First-principles data

amorphous SiO2 after drying, with exposed, strained Si and a free OH coverage of 1.4 per nm², reaction [C2H6N]* + Ru(tmm)(CO)3 → [C2H6N]Ru(tmm)(CO)2* + CO (Ru(tmm)(CO)3 = tricarbonyl(trimethylenemethane)ruthenium) at a full inhibitor layer of (dimethylamino)trimethylsilane (bound by SiMe3(NMe2) → SiC3H9* + C2H6N*; 0.7 per nm²), at a gas pressure of 10 Pa, in a 1.45 nm² simulation cell / transition-state theory on HSE06-D3(BJ)//r2SCAN+rVV10 (remark: not checked against measurements; an unconfirmed saddle; one patch of a glass that a learned potential made; the slab has a lower form; with estimated vibrations) / log10 of net reaction events per site per second at 150 °C, disregarding competing reactions: -19.4 / log10 of net reaction events per site per second at 250 °C, disregarding competing reactions: -15.9 / log10 of net reaction events per site per second at 350 °C, disregarding competing reactions: -13.5
amorphous HfO2 film surface with an areal OH density of 6.7/nm², reaction [C4H9S]* + Y(MeCp)3 → MeCp* + [C4H9S]Y(MeCp)2 (Y(MeCp)3 = tris(methylcyclopentadienyl)yttrium) at a full inhibitor layer of butanethiol (bound by BuSH + OH* → C4H9S* + H2O; 3.3 per nm²), at a gas pressure of 10 Pa, in a 1.19 nm² simulation cell / transition-state theory on r2SCAN+rVV10 (remark: not checked against measurements; crowded by its periodic images; from a constrained structure, not a true saddle; in the adsorbed product the ligand only bridges to the surface; one patch of a glass that a learned potential made; with estimated vibrations) / log10 of net reaction events per site per second at 150 °C, disregarding competing reactions: -8.2 / log10 of net reaction events per site per second at 250 °C, disregarding competing reactions: -6.7 / log10 of net reaction events per site per second at 350 °C, disregarding competing reactions: -6.1
W(110) with a (2×1) overlayer of 0.5 ML O in threefold hollow sites, reaction MoCl5 → MoCl4* + Cl* at a full inhibitor layer of aniline (bound by aniline → C6H6N* + ½ H2; 3.5 per nm²), less one molecule per cell,, at a gas pressure of 10 Pa, in a 1.70 nm² simulation cell / transition-state theory on rev-vdW-DF2//r2SCAN+rVV10 (remark: not checked against measurements; a structure isn't fully relaxed; an unconfirmed saddle; its electronic state is in doubt; the product can fall back, so it assumes a further step that takes 1 s; with estimated vibrations) / log10 of net reaction events per site per second at 250 °C, disregarding competing reactions: -0.9 / log10 of net reaction events per site per second at 400 °C, disregarding competing reactions: -1.2 / log10 of net reaction events per site per second at 550 °C, disregarding competing reactions: -3.3
amorphous Ta2O5 with 4.7 OH per nm², reaction Mo(MeCp)(CO)2(NO) → Mo(MeCp)(CO)(NO)* + CO (Mo(MeCp)(CO)2(NO) = dicarbonyl(methylcyclopentadienyl)(nitrosyl)molybdenum), 1.27 nm² cell, gas at 10 Pa / transition-state theory on HSE06-D3(BJ)//r2SCAN+rVV10 (remark: r2SCAN+rVV10 missed its lab check on sticking probabilities; one patch of a glass that a learned potential made; other bonds change too; the slab has a lower form; with estimated vibrations) / log10 of net reaction events per site per second at 150 °C, disregarding competing reactions: -6.0 / log10 of net reaction events per site per second at 250 °C, disregarding competing reactions: -3.6 / log10 of net reaction events per site per second at 350 °C, disregarding competing reactions: -3.4 / log10 of net reaction events per site per second at 450 °C, disregarding competing reactions: -3.3
Mo(110) (clean surface), reaction [O]* + Mo(CO)6 → [O]Mo(CO)5* + CO at a full inhibitor layer of acetic acid (bound by AcOH → C2H3O* + O* + ½ H2; 3.9 per nm²), at a gas pressure of 10 Pa, in a 1.54 nm² simulation cell / transition-state theory on rev-vdW-DF2//r2SCAN+rVV10 (remark: not checked against measurements; from a constrained structure, not a true saddle; the top may be a constrained point on the way into the layer; with estimated vibrations) / log10 of net reaction events per site per second at 150 °C, disregarding competing reactions: -11.2 / log10 of net reaction events per site per second at 250 °C, disregarding competing reactions: -9.7 / log10 of net reaction events per site per second at 350 °C, disregarding competing reactions: -8.7
β-Si3N4(0001) with 6.0 OH and 6.0 NH per nm², carrying the product of O-H* + Ru(PhEt)(Et-chd) → O-Ru(PhEt)(Et-chd·H)*, reaction Ru(PhEt)(Et-chd·H)* + H2 → RuH(PhEt)* + Et-chd·H2, at a gas pressure of 10 Pa, in a 1.50 nm² simulation cell / transition-state theory on r2SCAN+rVV10 (remark: not checked against measurements; a lower path may exist; the slab has a lower form) / log10 of net reaction events per site per second at 150 °C, disregarding competing reactions: -6.2 / log10 of net reaction events per site per second at 250 °C, disregarding competing reactions: -4.5 / log10 of net reaction events per site per second at 350 °C, disregarding competing reactions: -3.3 / log10 of net reaction events per site per second at 450 °C, disregarding competing reactions: -2.4
Ru(0001) (clean surface), reaction [C5H14NSi]* + Hf(MeCp)2Me2 → Me* + [C5H14NSi]Hf(MeCp)2Me* (Hf(MeCp)2Me2 = dimethylbis(methylcyclopentadienyl)hafnium) at a full inhibitor layer of (dimethylamino)trimethylsilane (bound by SiMe3(NMe2) → SiC5H14N* + ½ H2; 1.9 per nm²), at a gas pressure of 10 Pa, in a 1.57 nm² simulation cell / transition-state theory on r2SCAN+rVV10 (remark: not checked against measurements; from a constrained structure, not a true saddle; the product can fall back, so it assumes a further step that takes 1 s; the top may be a constrained point on the way into the layer; with estimated vibrations) / log10 of net reaction events per site per second at 150 °C, disregarding competing reactions: -13.6 / log10 of net reaction events per site per second at 250 °C, disregarding competing reactions: -13.9 / log10 of net reaction events per site per second at 350 °C, disregarding competing reactions: -14.0
clean (100) surface of TiN, reaction [C6H6N]* + Ru(chd)(CO)3 → [C6H6N]Ru(chd)(CO)2* + CO (Ru(chd)(CO)3 = tricarbonyl(1,3-cyclohexadiene)ruthenium) at a full inhibitor layer of aniline (bound by aniline → C6H6N* + ½ H2; 4.5 per nm²), less one molecule per cell,, at a gas pressure of 10 Pa, in a 1.78 nm² simulation cell / transition-state theory on rev-vdW-DF2//r2SCAN+rVV10 (remark: not checked against measurements; a spectator ligand has slipped on or left its metal; an unconfirmed saddle; the separated products may be too high; with estimated vibrations) / log10 of net reaction events per site per second at 150 °C, disregarding competing reactions: -26.3 / log10 of net reaction events per site per second at 250 °C, disregarding competing reactions: -21.7 / log10 of net reaction events per site per second at 350 °C, disregarding competing reactions: -18.5
wurtzite CoO(0001) with 5.7 bridging OH per nm² (a model of native cobalt oxide), reaction O-H* + Hf(NMe2)4 → O-Hf(NMe2)3* + HNMe2 (Hf(NMe2)4 = tetrakis(dimethylamido)hafnium) at a full inhibitor layer of 3-hexyne (bound by hexyne + H* → C6H11*; 2.8 per nm²), less one molecule per cell,, at a gas pressure of 10 Pa, in a 1.40 nm² simulation cell / transition-state theory on HSE06-D3(BJ)//r2SCAN+rVV10 (remark: not checked against measurements; from a constrained structure, not a true saddle; the separated products may be too high; the top may be a constrained point on the way into the layer; with estimated vibrations) / log10 of net reaction events per site per second at 150 °C, disregarding competing reactions: -1.8 / log10 of net reaction events per site per second at 250 °C, disregarding competing reactions: -2.1 / log10 of net reaction events per site per second at 350 °C, disregarding competing reactions: -2.3
H-terminated Si0.5Ge0.5(100)-(2×1) (one H per dimer atom), reaction RuCp2 → Ru(C5H5)* + C5H5* (RuCp2 = bis(cyclopentadienyl)ruthenium), at a gas pressure of 10 Pa, in a 1.22 nm² simulation cell / transition-state theory on optB88-vdW//r2SCAN+rVV10 (remark: r2SCAN+rVV10 missed its lab check on sticking probabilities; a lower path may exist; one random arrangement of the alloy; other bonds change too; the product can fall back, so it assumes a further step that takes 1 s; the saddle covers only part of the step; with estimated vibrations) / log10 of net reaction events per site per second at 150 °C, disregarding competing reactions: -26.5 / log10 of net reaction events per site per second at 250 °C, disregarding competing reactions: -23.9 / log10 of net reaction events per site per second at 350 °C, disregarding competing reactions: -22.0 / log10 of net reaction events per site per second at 450 °C, disregarding competing reactions: -20.7
Cu(111) (clean surface), reaction Hf(NMe2)4 → Hf(NMe2)3* + NMe2* (Hf(NMe2)4 = tetrakis(dimethylamido)hafnium) at a full inhibitor layer of octylphosphonic acid (bound by OctPO3H2 → PC8H18O3* + ½ H2; 5.4 per nm²), less one molecule per cell,, at a gas pressure of 10 Pa, in a 1.48 nm² simulation cell / transition-state theory on r2SCAN+rVV10 (remark: not checked against measurements; a surface atom is drawn up, over an unknown barrier; from a constrained structure, not a true saddle; its electronic state is in doubt; the final products' energy is unknown; the inhibitors move aside, over an unknown barrier; the reference layer relaxed to a lower form; with estimated vibrations) / log10 of net reaction events per site per second at 150 °C, disregarding competing reactions: -61.8 / log10 of net reaction events per site per second at 250 °C, disregarding competing reactions: -51.0 / log10 of net reaction events per site per second at 350 °C, disregarding competing reactions: -43.7